We ran PBEsol ΔSCF on r2SCAN+rVV10 geometries on a surface O atom (bonded to Zn, and to C of the adsorbate; accepting an H bond from O; 0.7 Å above the adsorbate-free surface's top heavy atom) beside reacted HCOOH (split into OH (on Zn) and CHO (on O and Zn)) on hydroxylated w-ZnO(0001) with a bridging OH coverage of 5.6 nm⁻² (adsorption density 0.92 nm⁻²) (remark: the slab has an unscreened polarization field; the slab's own field lowers the top's lines by roughly 0.2 eV against the substrate's; other products may be lower) and found that its BE(O 1s) relative to E_vac of the surface prior to adsorption (single-line experimental calibration) is 535.74 eV and its E_B(O 1s) − E_B(substrate O 1s) is 2.21 eV.
We ran rev-vdW-DF2 on r2SCAN+rVV10 geometries on the reaction P=O + HCl → P(Cl)-OH of one molecule with one P=O bond in Si32P4O74 supercell representing PSG with Si/P = 8 (3-bond average, typical sites) (remark: barely checked against measurements; the glass is a bond-switching model; probably about 0.2 eV too low, to judge by coupled cluster on molecules; many such bonds gave no path) and found that its ΔE‡ (relative to the separated gas molecule and glass) is 1.21 eV and its barrier to reaction from the molecule's energetically most favourable state beside the bond is 1.36 eV.
When the transition state of the gas-phase ligand exchange SiH(CH3)2(N(CH3)2) + Al(CH3)3 → Si(CH3)3(N(CH3)2) + AlH(CH3)2 (on the singlet surface) is calculated with ωB97X-D3(BJ), the r(Si–H) for the bond being broken is 1.59 Å, the Mayer bond order (MBO) of the Si–H bond being broken is 0.71, the r(Al–C) for the bond being broken is 2.23 Å, the Mayer bond order (MBO) of the Al–C bond being broken is 0.41, the r_Si–C (forming bond) is 2.04 Å and the Mayer bond order between the bond-forming Si and C atoms is 0.84.
We ran PBE0-D3(BJ)//ωB97X-D3(BJ) on the gas-phase protolysis Ni(Me-amd)2 + HI → Ni(Me-amd)I + HMe-amd (HMe-amd: N,N'-dimethylacetamidine, Me-amd: N,N'-dimethylacetamidinate) (remark: the same calculation in ωB97M-V missed its lab check on transition metals' reaction enthalpies) and found that its ΔH_r(T = 298 K) is -54.9 kJ mol⁻¹.
When Fe migration by the vacancy mechanism in NbN (P-6m2) (on N's site, paired with a vacancy of N, rich limits set by the pure elements or spontaneous vacancies, ignoring other compounds) is calculated with r²SCAN (remark: this method missed its lab check; diffusion in real samples may be far faster), the activation energy of diffusion with equilibrium vacancies, Nb-rich is 3.49 eV and the activation energy of diffusion with equilibrium vacancies, N-rich is 6.15 eV.
When an O atom (of a hydroxyl; neighbours In at 2.27 Å (which has 5 O), In at 2.28 Å (5 O), In at 2.29 Å (6 O); H at 0.967 Å; 0.97 Å from the defect) at interstitial H (charge +1; as a hydroxyl; nearest metals In at 2.5 Å, Ga at 2.6 Å, In at 2.7 Å, In at 2.7 Å and In at 2.7 Å) in a-InGaZnO (In:Ga:Zn = 3:1:1) is calculated with r2SCAN with half a core hole (remark: such values missed their lab check; a learned potential made the glass), the O K-edge absorption onset shift relative to the same atom without the defect is 2.55 eV and the change in oxygen K-edge X-ray absorption centroid energy from that of the same atom without the defect is 1.46 eV.
We ran r²SCAN on an O atom (bonded to 4 Zn; 3.86 Å from the defect) at an O vacancy holding one H (charge -1; as H on metal; the missing O was bonded to 1 Ga and 3 Zn; nearest metals Zn at 1.5 Å, Ga at 1.7 Å, Zn at 2.0 Å, Zn at 2.3 Å and Ga at 3.4 Å) in a-InGaZnO (In:Ga:Zn = 1:3:6) (remark: not checked against measurements; a learned potential made the glass; metals trap two of the electrons, and in HSE06 such forms are almost never as stable as charge +1; without the cell's charged background, about 0.2 eV higher per unit of positive charge; with the core hole its sign may differ) and found that its initial-state O 1s core-level binding energy shift relative to the O average in the defect-free film is -0.19 eV and its initial-state O 1s core-level binding energy shift relative to the same atom in the defect-free structure is -0.03 eV.
We ran r2SCAN+rVV10 on a Si atom (in H3OSi; bonded to 2 H and O, and to 3 Cu of the surface) of reacted SiH3(OH) (split into H3OSi (on Cu) and H (on Cu)) on clean Cu(111) (adsorption density 1.14 nm⁻²) (remark: other products may be lower) and found that its distance from Si to its nearest bonded H neighbour is 1.48 Å, its longest Si–H bond length is 1.61 Å, its Si-O bond distance is 1.65 Å, its minimum adsorbate–substrate bond length d(Si–Cu) is 2.38 Å, its longest adsorbate–surface Si–Cu bond is 2.47 Å and its z coordinate relative to the highest non-hydrogen atom of the slab without adsorbate is 2.0 Å.
We ran r²SCAN on a strontium–tungsten defect pair (SrHf–WHf) in m-hafnium(IV) oxide (ground-state configuration in each charge state) (remark: the supercell may bias an open shell's anisotropy; not checked against measurements) and found that its lowest principal value of the elastic dipole tensor for q = -2, E_F = E_VBM (positive = expansive) is 11.8 eV, its intermediate principal component of the defect elastic dipole in charge state -2, Fermi energy at the valence-band maximum, positive for a defect that expands the host is 13.3 eV and its largest principal value of the elastic dipole tensor in charge state -2 with the Fermi level at the VBM (positive for lattice expansion) is 24.0 eV.
When adsorbed NH3 + adsorbed Cl → adsorbed NH2 + adsorbed HCl on Al-terminated NiAl(100) is calculated with RPBE//rev-vdW-DF2 (remark: a lower minimum lies just before the saddle; a reactant or product has no intact minimum), the energy barrier measured from the isolated adsorbed reactants is 1.82 eV.
We ran r2SCAN+rVV10 on a wurtzite-phase Ga0.67Sc0.33N (0001) layer between two grounded Zr (0001) contacts (thickness: 8 cation planes, alloy ordering: zigzag chains of the minority cation, electrodes: hcp Zr strained to the film, domain state: single) (remark: this method missed its lab check; an interface reacted; rough, as the potential in the film isn't linear; includes any change in the interface's bonding) and found that its λ_eff of the electrode/film interface is -0.013 Å.
When the transition state of the gas-phase ligand exchange Ni(acac)2 + SiH2I2 → Ni(acac)I + SiH2IOC(CH3)(CHC(CH3)(O)) (triplet path; acac: acetylacetonate) is calculated with ωB97X-D3(BJ), the r_Si–O (forming bond) is 1.91 Å and the Mayer bond order between the bond-forming Si and O atoms is 0.51.